r2SCAN predicts that V_Ga near the interface of pseudomorphic Al$_{0.25}$Ga$_{0.75}$N on GaN(0001) (1.6 Å from interface 1 toward the Al$_{0.25}$Ga$_{0.75}$N interior, Ga-face ((0001)) GaN abutting Al$_{0.25}$Ga$_{0.75}$N, 4 N neighbour shell) (remark: one site in one model; the defect moves or rebonds away from this site; the same calculation in HSE06 missed its lab check) has a transition level above valence band of GaN (+3/0) of 0.10 eV.
HSE06 predicts that N_O near the Al$_2$SiO$_5$/GaN(0001) interface (0.8 Å into amorphous Al$_2$SiO$_5$ from interface 1, Ga face (0001) of GaN against Al$_2$SiO$_5$, site bonded to 2 Al + 1 Ga) (remark: one site in one model; one charge is only metastable; the glass itself may hold the carrier; not converged with the cell's size; this method missed its lab check) has a transition level above valence band of GaN (+3/+2) of -0.22 eV, a transition level below conduction band of GaN (+3/+2) of 3.43 eV, a transition level above valence band of amorphous Al2SiO5 (+3/+2) of 0.58 eV and a transition level below conduction band of amorphous Al2SiO5 (+3/+2) of 5.14 eV.
HSE06 predicts that an N vacancy near the interface of SiO2 on the polar faces of GaN (3.2 Å into the GaN from interface 2, the N face, (000-1), of GaN against SiO2, at a site bonded to 4 Ga) (remark: one site in one model; a metastable level; this method missed its lab check) has a transition level above valence band of GaN (+1/0) of 3.03 eV, a transition level below conduction band of GaN (+1/0) of 0.18 eV, a transition level above valence band of amorphous SiO2 (+1/0) of 4.10 eV, a transition level below conduction band of amorphous SiO2 (+1/0) of 3.37 eV, a transition level above valence band of GaN (0/-1) of 2.92 eV and a transition level below conduction band of GaN (0/-1) of 0.29 eV.
TASK predicts that V_Ga near the HfO$_2$/GaN(0001) interface (GaN (0001) Ga-face against HfO$_2$, interface 1, 6.1 Å into GaN, site bonded to 4 N) (remark: one site in one model; not converged with the cell's size; the same calculation in HSE06 missed its lab check) has a transition level above valence band of GaN (-1/-3) of 1.23 eV.
r2SCAN gives F on N's site with added H near the interface of Si3N4 on the polar faces of GaN (distance from interface 1 3.2 Å, within GaN, (0001) Ga-face in contact with Si$_3$N$_4$) (remark: one site in one model; its depth differs with its charge; the same calculation in HSE06 missed its lab check) a transition level above valence band of GaN (+3/+1) of 0.70 eV.
TASK predicts that N_O near the Al$_2$O$_3$/GaN(0001) interface (4.7 Å deep in a-Al$_2$O$_3$ on Ga-face GaN (0001), interface 1, 3 Al neighbours) (remark: one site in one model; one charge is only metastable; the glass itself may hold the carrier; the same calculation in HSE06 missed its lab check) has a transition level above valence band of GaN (+1/0) of -0.41 eV.
r2SCAN predicts that an Al vacancy near the heterointerface of Al$_{0.5}$Ga$_{0.5}$N grown pseudomorphically on GaN(0001) (1.6 Å from interface 1 toward the Al$_{0.5}$Ga$_{0.5}$N interior, Ga-face ((0001)) GaN abutting Al$_{0.5}$Ga$_{0.5}$N, 4 N neighbour shell) (remark: one site in one model; a metastable level in HSE06; a broken-symmetry spin state; the same calculation in HSE06 missed its lab check) has a transition level above valence band of GaN (+1/0) of 0.01 eV.